Calculated properties

Crystal	Space group	Case	Theory	Remark	Result
rhombohedral Cu₂TeBr₆	R3̄	Te_Cu⁰ defect, 36-site supercell	rVV10	-	calculated largest spacing between adjacent energy levels near the Fermi level 0.638 eV; calculated energy of the lowest unoccupied state relative to the highest occupied state 0.000 eV
rhombohedral Sr₄IrO₆	R3̄c	Ni_Ir defect, 1-in-4 replacement	CAM-B3LYP	doubtful: the cells may be in different spin or electronic states, so their differences needn't come from the stated change	calculated largest spacing between adjacent energy levels near the Fermi level 2.051 eV; calculated energy of the lowest unoccupied state relative to the highest occupied state 0.000 eV; maximum local spin moment 0.837 Bohr magnetons
orthorhombic MgB₄	Pnma	Y_Mg defect, 1-in-8 replacement	HSE06	-	calculated largest spacing between adjacent energy levels near the Fermi level 0.223 eV; calculated energy of the lowest unoccupied state relative to the highest occupied state 0.000 eV
MnZn2WO6	R3	-	WC	not the ground state	calculated largest spacing between adjacent energy levels near the Fermi level 1.135 eV; calculated energy of the lowest unoccupied state relative to the highest occupied state 1.135 eV